Calculated properties

Q: What does DFT (LDA) give for a two-dimensional (2D) nanosheet of In₆Te₃Se₂S [#8] (1-layer-thick film) (remark: doubtful)?
A: The E_vac − E_VBM is 5.4 eV.

Q: What does PBE+D3(BJ) give for a two-dimensional (2D) nanosheet of ordered Cd₀.₅Zn₀.₅Cl₂ [#10] (thickness of 2 layers)?
A: The E_vac − E_VBM is 7.8 eV.

Q: What does rev-vdW-DF2 give for a sheet of PtSiSe2TeS [Cm] (1 layer) (remark: doubtful)?
A: The E_vac − E_VBM is 5.8 eV.

Task: estimate the PBE0@PBE result for the (112̄0) surface of SrMg₂N₂ [#164] (7.3 Å thick).
Answer: E_vac − E_VBM 4.5 eV

Task: estimate the TPSS result for the (111) surface of antifluorite lithium sulfide (6.6 Å thick).
Answer: E_vac − E_VBM 4.8 eV

Q: What does DFT-PBE give for the (110) surface of beta-cristobalite silica [#122] (5.3 Å thick)?
A: The E_vac − E_VBM is 7.6 eV.
In the lab, SiO2 (amorphous) shows an ionisation energy of 9.4 eV.

Task: estimate the DFT-PBEsol result for a film with its surfaces parallel to the (110) planes of disilicon dinitride oxide (Si₂N₂O) (approximately 9 Å thick, with As on the outermost N sites).
Answer: E_vac − E_VBM 5.5 eV

Q: What does DFT (LDA) give for the (010) surface of AlB₂N₃ [#8] (6.6 Å thick)?
A: The E_vac − E_VBM is 5.3 eV.